Sb5Se5S2 (C2/m); r2SCAN+D4; magnetization M 0.00 μ_B/atom
Ca5Al2Bi6 (Pbam); r2SCAN+rVV10; magnetization M 0.00 μ_B/atom
Bi3Ca6O2 (I4/mmm); r2SCAN+rVV10; magnetization M 0.00 μ_B/atom
Au4Cu5 (I4/mmm); r2SCAN; magnetization M 0.00 μ_B/atom
MgPb2O3 (Pnma); r2SCAN; magnetization M 0.00 μ_B/atom
Fe8MnTa3 (P3m1); r2SCAN; magnetization M 1.66 μ_B/atom
Gd8InAl7O24 (P-1); r2SCAN; magnetization M 0.00 μ_B/atom
Cu2PbO2 (C2/c); r2SCAN; magnetization M 0.00 μ_B/atom
Cd2SeS (P3m1); r2SCAN+rVV10; magnetization M 0.00 μ_B/atom
AlNi4Ce (Cmmm); r2SCAN (remark: the magnetic order is undecided); magnetization M 0.06 μ_B/atom
GaNbSi (Fdd2); r2SCAN; magnetization M 0.00 μ_B/atom
ZrBi24Sb7S48 (P1); r2SCAN+rVV10; magnetization M 0.00 μ_B/atom
GaOsSc2 (P4/mmm); r2SCAN; magnetization M 0.00 μ_B/atom
Ga31SbO48 (P1); r2SCANh; magnetization M 0.00 μ_B/atom
VTeSe (P3m1); r2SCAN+rVV10 (remark: the magnetic order is undecided); magnetization M 0.41 μ_B/atom
Mg2CdSe3 (Cc); HSE06; magnetization M 0.00 μ_B/atom
CdPb2Br6 (P-31m); r2SCAN+rVV10; magnetization M 0.00 μ_B/atom
Na2YSn(PO4)3 (Cc); HSE06; magnetization M 0.00 μ_B/atom
Hf2Zr2Co2In5 (P2/m); r2SCAN; magnetization M 0.00 μ_B/atom
TaKB2O6 (Pmn21); r2SCAN; magnetization M 0.00 μ_B/atom
HfMgO3 (R3c); HSE06; magnetization M 0.00 μ_B/atom
Tl2O (R-3m); optB86b-vdW; magnetization M 0.00 μ_B/atom
RuTi7S24 (Cm); r2SCAN+rVV10; magnetization M 0.00 μ_B/atom
ThCr2Si2-type Co2PuSi2; r2SCAN; magnetization M 0.00 μ_B/atom
In2PbS4 (Pnma); r2SCAN; magnetization M 0.00 μ_B/atom
NdTlTe2 (R-3m); r2SCAN+rVV10 (remark: 4f moments left out); magnetization M 0.00 μ_B/atom
LaPdSb2 (P4/nmm); r2SCAN+rVV10; magnetization M 0.00 μ_B/atom
BaNaGe (Cmcm); r2SCAN; magnetization M 0.00 μ_B/atom
CdPuO4 (Cmmm); r2SCAN; magnetization M 0.00 μ_B/atom
Nb2SnO6 (C2/c); r2SCAN+rVV10; magnetization M 0.00 μ_B/atom
Cu5Pd2 (C2/c); r2SCAN+rVV10; magnetization M 0.00 μ_B/atom
Li12Pa3MoSe16 (P1); r2SCAN (remark: the magnetic order is undecided); magnetization M 0.03 μ_B/atom